Crystal & Symmetry & Functional & V/N [Å3/atom] \\
\hline
Y$_{2}$In$_{2}$Se$_{5}$S & Cm, no. 8 & HSE06+D3(BJ) & 27 \\
Ta$_{3}$Ag & Cmmm, no. 65 & r²SCAN & 18 \\
Au2AgSn2 & P3m1 & PET-OMat-S (machine-learned potential) & 23 \\
LaAgZnGa$_{2}$ & F222, no. 22 & HSE & 21 \\
Ag$_{3}$Co$_{3}$SeS$_{5}$ & Cm, no. 8 & MACE-MPA-0+D3(BJ) (machine-learned potential) & 17 \\
In$_{2}$Se$_{5}$ & I4/m, no. 87 & PET-OMAD-S (machine-learned potential) & 26 \\
BaSrAuAs & F$\bar{4}$3m, no. 216 & r²SCAN & 30 \\
FrBiBr$_{6}$ & R$\bar{3}$, no. 148 & HSE & 41 \\